r2SCAN meta-GGA run on Mg4ZnSe5 in R3m finished: computed direct gap Eg^dir = 2.54 eV
r2SCAN+rVV10 run on orthorhombic Sc₂TeS₂ in #71 finished: a-axis lattice thermal conductivity at 300 K (r2SCAN, phonon BTE) = 6.89 W/m·K, lattice thermal conductivity along the b axis at 300 K (BTE, r2SCAN) = 8.27 W/m·K, lattice thermal conductivity along [001] at 300 K obtained by solving the BTE with r2SCAN force constants = 5.33 W/m·K, Λ at κ_cum/κL = 0.5 (r2SCAN phonon BTE, 300 K) = 25.1 nm, Tr(κL)/3 of the isotopically pure material at 300 K (BTE, r2SCAN functional) = 6.93 W/m·K, four-phonon scattering fraction for heat-carrying modes at 300 K from the Boltzmann transport equation with r2SCAN = 15.9 %
Boltzmann equation in PBEsol run on stillwellite-type BaBAsO₅, temperature: 300 finished: mean κL at 300 K (BTE, PBEsol) = 1.38 W/m·K, phonon thermal conductivity κph in the direction where it is lowest, from the Boltzmann equation with the PBEsol functional at 300 K = 0.78 W/m·K, ratio of κph in the most conductive direction to that in the least conductive (300 K, Boltzmann equation, PBEsol) = 3.32, average phonon linewidth-to-frequency ratio at 300 K from the Boltzmann transport equation with PBEsol = 5.40 %, ratio of off-diagonal to total phonon thermal conductivity at 300 K in a PBEsol BTE calculation = 36.69 %
r2SCANh run on tetragonal Bi₂NiO₆ in #136 finished: average volume per atom = 12.4 Å³ per atom
r2SCAN meta-GGA run on orthorhombic TiFeAs in #62 finished: maximum local moment m_max = 2.50 μB, magnetization = 0.00 T, Fermi-level spin polarization magnitude = 0.00 %, energy of the lowest non-ferromagnetic order relative to the ferromagnetic state = -39 meV per magnetic atom
r2SCAN meta-GGA run on rhombohedral Zn₂Ni₃SbO₈ in #166 finished: maximum local moment m_max = 1.41 μB, magnetization = 0.00 T, Fermi-level spin polarization magnitude = 0.00 %, energy of the lowest non-ferromagnetic order relative to the ferromagnetic state = -8 meV per magnetic atom
r2SCAN meta-GGA run on InAlO3 in P63/mmc finished: r2SCAN electronic dielectric constant = 3.63
r2SCAN meta-GGA run on rhombohedral Sc₄Zr₃O₁₂ in #146, (3-1-21) facet finished: specific surface energy = 1.15 J/m2